Calculated properties

r2SCAN+rVV10 predicts that the reaction N-H* + Ru(EtCp)2 → N-Ru(EtCp)* + EtCpH (Ru(EtCp)2 = bis(ethylcyclopentadienyl)ruthenium) at a full inhibitor layer of hexafluoroacetylacetone (enol) (bound by Hhfac + NH2* → C5HO2F6* + NH3; 1.7 per nm²) on amorphous Si<sub>3</sub>N<sub>4</sub> with 4.3×10¹⁴ cm⁻² NH<sub>2</sub> and 4.3×10¹⁴ cm⁻² NH (surface cell area 1.16 nm²) (remark: not checked against measurements; its edge-sharing tetrahedra may be unusually reactive; one patch of a glass that a learned potential made; the slab has a lower form) has a transition-state energy relative to the separated reactants of 2.53 eV, a transition-state energy relative to the adsorbed state of 3.25 eV, a TS energy on the inhibited surface relative to that on the uninhibited surface, each at its best site of 0.92 eV, an energy of the adsorbed products relative to the separated reactants of 1.96 eV and an overall energy change of reaction from isolated reactants to isolated products of 3.39 eV.
optB88-vdW//r2SCAN+rVV10 gives the reaction HfCl4 → HfCl3* + Cl* at a full inhibitor layer of ethanol (bound by EtOH → C2H5O* + ½ H2; 6.7 per nm²) on bare TiN(100) (1.78 nm² cell) (remark: not checked against measurements; from a constrained structure, not a true saddle; the top may be a constrained point on the way into the layer) a transition-state energy relative to the separated reactants of 0.90 eV and a TS energy on the inhibited surface relative to that on the uninhibited surface, each at its best site of 2.74 eV.
r2SCAN on r2SCAN+rVV10 geometries predicts that the reaction Hf-O + H2O → Hf-OH + H-O of one molecule with one Hf-O bond in non-crystalline Hf<sub>2</sub>Si<sub>2</sub>O<sub>5</sub>N<sub>2</sub> (one site chosen for a low TS energy: bond length 2.02 Å, Hf under attack bound to 3 O and 2 N, departing O bound to 3 Hf at 122° and 133° from the bond) (remark: barely checked against measurements; a learned potential made the glass; other bonds change too; probably about 0.2 eV too low, to judge by coupled cluster on molecules; the search is unsure in glasses with a metal; the attacked bond doesn't fully break) has a transition-state energy relative to the gas-phase molecule and pristine glass of -0.72 eV and a barrier height from the molecule's lowest-energy configuration adjacent to the bond of 0.82 eV.
optB88-vdW//r2SCAN+rVV10 predicts that the reaction ZrCp(NMe2)3 → C11H22N3Zr* + H* (by C-H scission; ZrCp(NMe2)3 = (cyclopentadienyl)tris(dimethylamido)zirconium) at a full inhibitor layer of aniline (bound by aniline → C6H6N* + ½ H2; 2.0 per nm²) on pristine W(110) (surface cell area 1.48 nm²) (remark: not checked against measurements) has a transition-state energy relative to the separated reactants of -0.48 eV, a TS energy on the inhibited surface relative to that on the uninhibited surface, each at its best site of 2.34 eV and an energy of the adsorbed products relative to the separated reactants of -1.17 eV.
optB88-vdW//r2SCAN+rVV10 gives the reaction [C4H9S]* + InMe3 → Me* + [C4H9S]InMe2* (InMe3 = trimethylindium) at a full inhibitor layer of butanethiol (bound by BuSH → C4H9S* + ½ H2; 5.9 per nm²), less one molecule per cell, on pristine Mo(110) (surface cell area 1.54 nm²) (remark: not checked against measurements; from a constrained structure, not a true saddle) a transition-state energy relative to the separated reactants of -0.34 eV.
rev-vdW-DF2//r2SCAN+rVV10 predicts that the reaction [C5H6O2]H* + Ru(dmpd)2 → [C5H6O2]Ru(dmpd)* + Hdmpd (Ru(dmpd)2 = bis(2,4-dimethylpentadienyl)ruthenium) at a full inhibitor layer of acetylacetone (enol) (bound by Hacac → C5H7O2* + ½ H2; 2.5 per nm²) on pristine Ru(0001) (surface cell area 1.57 nm²) (remark: not checked against measurements) has a transition-state energy relative to the separated reactants of 1.49 eV, a transition-state energy relative to the adsorbed state of 2.22 eV, an energy of the adsorbed products relative to the separated reactants of 0.66 eV and an overall energy change of reaction from isolated reactants to isolated products of 0.57 eV.
optB88-vdW//r2SCAN+rVV10 predicts that the reaction RuO4 → RuO3* + O* at a full inhibitor layer of (dimethylamino)dimethyl(octyl)silane (bound by SiMe2(nOct)(NMe2) → SiC12H28N* + ½ H2; 1.3 per nm²), less one molecule per cell, on pristine Cu(111) (surface cell area 1.48 nm²) (remark: not checked against measurements) has a transition-state energy relative to the separated reactants of -2.27 eV, a transition-state energy relative to the adsorbed state of 0.79 eV, a TS energy on the inhibited surface relative to that on the uninhibited surface, each at its best site of -0.37 eV and an energy of the adsorbed products relative to the separated reactants of -2.63 eV.
r2SCAN+rVV10 predicts that the reaction Ru(chd)(CO)3 → Ru(chd)(CO)2* + CO (Ru(chd)(CO)3 = tricarbonyl(1,3-cyclohexadiene)ruthenium) at a full inhibitor layer of trimethoxy(propyl)silane (bound by Si(nPr)(OMe)3 + H* → SiC5H13O2* + CH4O; 2.8 per nm²) on a-SiO<sub>2</sub> with a surface OH coverage of 4.1 per nm² (surface cell area 1.45 nm²) (remark: not checked against measurements; from a constrained structure, not a true saddle; one patch of a glass that a learned potential made; the slab has a lower form) has a transition-state energy relative to the separated reactants of 3.51 eV, a transition-state energy relative to the adsorbed state of 4.12 eV and a TS energy on the inhibited surface relative to that on the uninhibited surface, each at its best site of 2.64 eV.
r2SCAN+rVV10 predicts that the reaction O-H* + Ru(tmm)(CO)3 → O-Ru(CO)3(tmm·H)* (Ru(tmm)(CO)3 = tricarbonyl(trimethylenemethane)ruthenium) at a full inhibitor layer of aniline (bound by aniline + OH* → C6H6N* + H2O; 4.5 per nm²) on a-Al<sub>2</sub>O<sub>3</sub> with a surface OH coverage of 7.2 per nm² (surface cell area 1.11 nm²) (remark: not checked against measurements; from a constrained structure, not a true saddle; one patch of a glass that a learned potential made; the slab has a lower form) has a transition-state energy relative to the separated reactants of 8.01 eV, a transition-state energy relative to the adsorbed state of 8.49 eV and a TS energy on the inhibited surface relative to that on the uninhibited surface, each at its best site of 7.54 eV.
optB88-vdW//r2SCAN+rVV10 gives the reaction O-H* + HfCl4 → O-HfCl3* + HCl at a full inhibitor layer of HCOOH (bound by HCOOH + OH* → CHO2* + H2O; 6.7 per nm²), less one molecule per cell, on a-HfO<sub>2</sub> with a surface OH coverage of 6.7 per nm² (surface cell area 1.19 nm²) (remark: not checked against measurements; from a constrained structure, not a true saddle; one patch of a glass that a learned potential made) a transition-state energy relative to the separated reactants of 1.03 eV, a transition-state energy relative to the adsorbed state of 2.30 eV and a TS energy on the inhibited surface relative to that on the uninhibited surface, each at its best site of 2.52 eV.
rev-vdW-DF2 on r2SCAN+rVV10 geometries predicts that the reaction Si-O + NH3 → Si-NH2 + H-O of one molecule with one Si-O bond in organosilicate glass (SiCOH) with one methyl group to three Si (modelled as Si30C10O55H30) (at one 1.63 Å bond picked for a low product, with the attacked Si bonded to 3 O and 1 C, and the leaving O to 2 Si at an angle of 151° to the bond) (remark: barely checked against measurements; the glass is a bond-switching model; probably about 0.2 eV too low, to judge by coupled cluster on molecules) has a transition-state energy relative to the gas-phase molecule and pristine glass of 1.08 eV and a barrier height from the molecule's lowest-energy configuration adjacent to the bond of 1.25 eV.
r2SCAN+rVV10 predicts that the reaction HfCl4 → HfCl3* + Cl* at a full inhibitor layer of acetic acid (bound by AcOH → C2H3O2* + ½ H2; 7.2 per nm²), less one molecule per cell, on pristine Pt(111) (surface cell area 1.67 nm²) (remark: not checked against measurements; an inhibitor lifts off the surface, over an unknown barrier; includes a rearrangement of the surface; the inhibitors move aside, over an unknown barrier) has a transition-state energy relative to the separated reactants of -1.09 eV, a transition-state energy relative to the adsorbed state of 0.12 eV and a TS energy on the inhibited surface relative to that on the uninhibited surface, each at its best site of 0.60 eV.
optB88-vdW//r2SCAN+rVV10 predicts that the reaction [C4H9S]* + MoO2Cl2 → Cl* + [C4H9S]MoO2Cl at a full inhibitor layer of butanethiol (bound by BuSH + OH* → C4H9S* + H2O; 3.1 per nm²), less one molecule per cell, on a-Ta<sub>2</sub>O<sub>5</sub> with a surface OH coverage of 4.7 per nm² (surface cell area 1.27 nm²) (remark: not checked against measurements; one patch of a glass that a learned potential made; the slab has a lower form) has a transition-state energy relative to the separated reactants of -0.71 eV, a transition-state energy relative to the adsorbed state of 0.28 eV, an energy of the adsorbed products relative to the separated reactants of -1.16 eV and an overall energy change of reaction from isolated reactants to isolated products of 0.08 eV.
r2SCAN on r2SCAN+rVV10 geometries predicts that the reaction Si-O + HF → Si-F + H-O of one molecule with one Si-O bond in non-crystalline MgSiO<sub>3</sub> (at a 1.61 Å scissile bond chosen as representative, where the attacked silicon has 4 O ligands and the leaving oxygen binds 2 Si and 1 Mg at 126° and 130° to the bond) (remark: barely checked against measurements; a learned potential made the glass; other bonds change too; probably about 0.2 eV too low, to judge by coupled cluster on molecules; the search is unsure in glasses with a metal; the attacked bond doesn't fully break; a higher saddle may lie on the way) has a transition-state energy relative to the gas-phase molecule and pristine glass of 1.40 eV.
rev-vdW-DF2 on r2SCAN+rVV10 geometries gives the reaction Si-H + HF → Si-F + H2 of one molecule with one Si-H bond in hydrogenated amorphous silicon carbon nitride (SiCN:H) with 21 at.% H (model composition Si<sub>46</sub>N<sub>32</sub>C<sub>26</sub>H<sub>28</sub>) (at one 1.49 Å bond picked as typical, with the attacked Si bonded to H at 1.49, N at 1.87, C at 1.88 and C at 1.98 Å, and the leaving H to 1 Si) (remark: barely checked against measurements; the glass is a bond-switching model; this glass's gap and easiest reactions may be those of defects; probably about 0.2 eV too low, to judge by coupled cluster on molecules) a transition-state energy relative to the gas-phase molecule and pristine glass of 1.06 eV and a barrier height from the molecule's lowest-energy configuration adjacent to the bond of 1.49 eV.
r2SCAN+rVV10 gives the reaction Si-N + HF → Si-F + H-N of one molecule with one Si-N bond in non-crystalline Si<sub>4</sub>O<sub>5</sub>N<sub>2</sub> (mean value for 3 representative bonds) (remark: barely checked against measurements; a learned potential made the glass; probably about 0.2 eV too low, to judge by coupled cluster on molecules; at some sites the attacked bond doesn't fully break; at some sites a higher saddle may lie on the way) a transition-state energy relative to the gas-phase molecule and pristine glass of 0.87 eV and a barrier height from the molecule's lowest-energy configuration adjacent to the bond of 1.39 eV.
rev-vdW-DF2//r2SCAN+rVV10 gives the reaction [C2H3O2]* + Ru(tmm)(CO)3 → [C2H3O2]Ru(tmm)(CO)2* + CO (Ru(tmm)(CO)3 = tricarbonyl(trimethylenemethane)ruthenium) at a full inhibitor layer of acetic acid (bound by AcOH + OH* → C2H3O2* + H2O; 5.7 per nm²) on Co native oxide surface model: wurtzite CoO(0001), 5.7 OH/nm², all bridging (surface cell area 1.40 nm²) (remark: not checked against measurements; an unconfirmed saddle; this method nearly closes the oxide's gap) a transition-state energy relative to the separated reactants of 1.83 eV and a transition-state energy relative to the adsorbed state of 2.18 eV.
rev-vdW-DF2//r2SCAN+rVV10 predicts that the reaction Ru(tmm)(CO)3 → Ru(tmm)(CO)2* + CO (Ru(tmm)(CO)3 = tricarbonyl(trimethylenemethane)ruthenium) at a full inhibitor layer of butanethiol (bound by BuSH + OH* → C4H9S* + H2O; 2.7 per nm²), less one molecule per cell, on a-TiO<sub>2</sub> with a surface OH coverage of 4.1 per nm² (surface cell area 1.46 nm²) (remark: not checked against measurements; from a constrained structure, not a true saddle; one patch of a glass that a learned potential made) has a transition-state energy relative to the separated reactants of 1.28 eV, a transition-state energy relative to the adsorbed state of 1.81 eV and a TS energy on the inhibited surface relative to that on the uninhibited surface, each at its best site of 0.22 eV.
PBE0-D3(BJ) on r2SCAN+rVV10 geometries predicts that the reaction Si-F + HCl → Si-Cl + HF of one molecule with one Si-F bond in amorphous Si<sub>36</sub>F<sub>8</sub>O<sub>68</sub> representing fluorosilicate glass (SiOF) with 7 at.% F (one 1.58 Å bond taken as typical, bond lengths at the attacked Si: 1.58 Å to F and 1.60, 1.60, 1.63 Å to O, outgoing F attached to 1 Si) (remark: barely checked against measurements; the glass is a bond-switching model; probably about 0.2 eV too low, to judge by coupled cluster on molecules) has a transition-state energy relative to the gas-phase molecule and pristine glass of 1.65 eV and a barrier height from the molecule's lowest-energy configuration adjacent to the bond of 1.85 eV.
rev-vdW-DF2 on r2SCAN+rVV10 geometries predicts that the reaction B-N + NH3 → B-NH2 + H-N of one molecule with one B-N bond in amorphous SiBCN with 8% H (modelled as Si28B24N54C8H10) (at one 1.46 Å bond picked for a low transition state, with the attacked B bonded to 1 N and 2 C, and the leaving N to 1 B and 2 Si at angles of 98° and 130° to the bond) (remark: barely checked against measurements; the glass is a bond-switching model; this glass's gap and easiest reactions may be those of defects; probably about 0.2 eV too low, to judge by coupled cluster on molecules; the attacked bond doesn't fully break) has a transition-state energy relative to the gas-phase molecule and pristine glass of -0.06 eV and a barrier height from the molecule's lowest-energy configuration adjacent to the bond of 1.15 eV.
rev-vdW-DF2 on r2SCAN+rVV10 geometries gives the reaction Si-O + H2O → Si-OH + H-O of one molecule with one Si-O bond in methylated silica glass (SiCOH) with three Si atoms for every two methyl groups (simulation cell Si<sub>27</sub>C<sub>18</sub>O<sub>45</sub>H<sub>54</sub>) (mean value for 3 representative bonds) (remark: barely checked against measurements; the glass is a bond-switching model; probably about 0.2 eV too low, to judge by coupled cluster on molecules) a transition-state energy relative to the gas-phase molecule and pristine glass of 1.35 eV and a barrier height from the molecule's lowest-energy configuration adjacent to the bond of 1.70 eV.
r2SCAN on r2SCAN+rVV10 geometries gives the reaction C=C + HF → C(F)-CH of one molecule with one C=C bond in a-C:H with 36 at.% H (modeled as C<sub>96</sub>H<sub>54</sub>) (lowest value found among bonds of this type) (remark: barely checked against measurements; the glass is a bond-switching model; probably about 0.2 eV too low, to judge by coupled cluster on molecules) a transition-state energy relative to the gas-phase molecule and pristine glass of 0.68 eV.
rev-vdW-DF2 on r2SCAN+rVV10 geometries gives the reaction Al-O + H2O → Al-OH + H-O of one molecule with one Al-O bond in non-crystalline Zr<sub>2</sub>Al<sub>2</sub>O<sub>7</sub> (mean value for 3 representative bonds) (remark: barely checked against measurements; a learned potential made the glass; probably about 0.2 eV too low, to judge by coupled cluster on molecules; the search is unsure in glasses with a metal; many such bonds gave no path; at some sites the attacked bond doesn't fully break; at some sites a higher saddle may lie on the way) a transition-state energy relative to the gas-phase molecule and pristine glass of 1.49 eV.
r2SCAN+rVV10 predicts that the reaction P-O + H2 → P-H + H-O of one molecule with one P-O bond in phosphosilicate glass (PSG) with P:Si = 1:8 (Si<sub>32</sub>P<sub>4</sub>O<sub>74</sub> model) (single typical site: bond length 1.59 Å, P under attack with 4 O neighbors, departing O with 2 P neighbors and a bond angle of 133°) (remark: barely checked against measurements; the glass is a bond-switching model; probably about 0.2 eV too low, to judge by coupled cluster on molecules; the highest of 2 saddles; the H passes by way of another atom; a higher saddle may lie on the way) has a transition-state energy relative to the gas-phase molecule and pristine glass of 2.35 eV and a barrier height from the molecule's lowest-energy configuration adjacent to the bond of 2.44 eV.